Calculated properties

compound & space group & functional & remark & result \\
\hline
Cu$_2$Ni$_5$ & C2/m & PBEsol & - & average distance d$_{avg}$ from Ni to the 12 nearest atoms 2.463 Å \\
Cu5NiSn2 & Pmm2 & r²SCAN & - & average distance d$_{avg}$ from Ni to the 12 nearest atoms 2.680 Å \\
Ni$_2$CoFe$_9$Mn$_3$ & Cm & PBEsol & doubtful & average distance d$_{avg}$ from Ni to the 12 nearest atoms 2.450 Å; average distance d$_{avg}$ from Co to the 12 nearest atoms 2.447 Å \\
Pt$_2$Ni$_2$Rh & C2/m & r²SCAN & - & average distance d$_{avg}$ from Ni to the 12 nearest atoms 2.658 Å; average distance d$_{avg}$ from Pt to the 12 nearest atoms 2.670 Å \\
NiCoPt$_5$Fe$_3$ & Pm & r²SCAN & - & average distance d$_{avg}$ from Ni to the 12 nearest atoms 2.680 Å; average distance d$_{avg}$ from Co to the 12 nearest atoms 2.678 Å \\
Ag$_2$Ni$_2$CoRh & P1 & PBEsol & - & average distance d$_{avg}$ from Ni to the 12 nearest atoms 2.614 Å \\
Ru2Co3Ni5Ag6 & P1 & PBEsol & - & average distance d$_{avg}$ from Ni to the 12 nearest atoms 2.586 Å \\
Al$_4$CuAgPtNi & Pmm2 & r²SCAN & - & average distance d$_{avg}$ from Ni to the 12 nearest atoms 2.702 Å \\
MgPt4Ni2Pd2 & Imm2 & PBEsol & - & average distance d$_{avg}$ from Ni to the 12 nearest atoms 2.691 Å \\
Al$_2$NiCo$_5$Nb$_4$ & Amm2 & r²SCAN & - & average distance d$_{avg}$ from Ni to the 12 nearest atoms 2.618 Å \\
PtNi$_3$Rh & Cm & r²SCAN & - & average distance d$_{avg}$ from Ni to the 12 nearest atoms 2.593 Å; average distance d$_{avg}$ from Pt to the 12 nearest atoms 2.607 Å \\
Fe4Pt3Ni2 & C2/m & PBEsol & - & average distance d$_{avg}$ from Ni to the 12 nearest atoms 2.603 Å \\